Computed values

Crystal & System & Functional & Remark & IP [eV] \\
\hline
Al2TeSe & sheet & HLE17 & doubtful & 7.03 \\